Calculations on Rh5OsP3 (space group I-4m2, tetragonal) with DFT-r2SCAN yield a net magnetic moment μ of 0.00 μB per atom. Calculations on the (10-12) surface of Zr3Tc2Ga3B (space group P63/mcm) with DFT-r2SCAN yield a surface formation energy of 2.15 J/m². Calculations on CoFeYSi2 (space group I-4m2, tetragonal) with DFT-r2SCAN yield a net magnetic moment μ of 0.04 μB per atom. With DD-r²SCANH, we obtain for V2AlNa2KO8 (space group P-3m1, trigonal) a calculated electronic band gap of 6.45 eV. With DFT-PBE, we obtain for the ZrSiTe(001) surface (space group P4/nmm, tetragonal) a work function Φ of 4.72 eV. Calculations on a N dopant on an O site in V2PtZnO8 (space group Pmma, orthorhombic) with r²SCAN, against HSE06's band edges yield an acceptor level position above Ev of 1.22 eV and a depth ΔE of the deepest defect level from the closer of Ec and Ev of 1.22 eV. Calculations on RhBiF8 (space group P-1, triclinic) with r²SCAN+rVV10 yield an atomic volume of 13.7 A^3/atom. Calculations on H at an interstitial site in Cu4ThY2 (space group Imm2, orthorhombic) with DFT-r2SCAN yield a binding energy for single-H insertion of 0.90 eV, a partial atomic volume of a single added H atom of 1.5 Å^3 and a ΔM_tot of the cell on adding one H atom of -0.49 μB. Calculations on the (130) surface of Pt3P2 (space group Pccn) with DFT-r2SCAN yield a surface formation energy of 1.11 J/m². Calculations on the (211) surface of B2 RhGa (space group Pm-3m) with DFT-r2SCAN yield a surface formation energy of 1.49 J/m². With r²SCAN+rVV10, we obtain for PdRb2Te2 (space group Immm, orthorhombic) a heat of formation of -0.94 eV per atom. Calculations on 0.6 µm of AlAs, doped to 1e15 cm⁻³ with DFT-PBEsol yield a formation enthalpy from the binaries of 0.0 meV per atom.